Simulation summary

adsorbate-free Si(001)-(2×1), neutral S atom on Si's site, 2.36 nm² cell / r2SCAN+rVV10 (remark: this method missed its lab check; its electronic state is in doubt; the reference's carrier lies at the surface, so it depends on that one's depth) / E(layer 3, under a dimer row) − E(layer 9): -1.23 eV / E$_{seg}$, 9th → 4th layer, between dimer rows (negative if favorable): -0.26 eV
clean Si(001)-2×1 whose outermost atomic layer is P, neutral S atom on Si's site, 2.36 nm² cell / HSE06-D3(BJ)//r2SCAN+rVV10 (remark: r2SCAN+rVV10 missed its lab check; its electronic state is in doubt; may include the trapping of the dopant's carrier) / E(layer 3, under a dimer row) − E(layer 9): -0.40 eV / segregation energy from the ninth to the fourth atomic layer (under a dimer row), negative if favourable: -0.22 eV / energy of the atom in the sixth layer relative to the ninth layer: -0.07 eV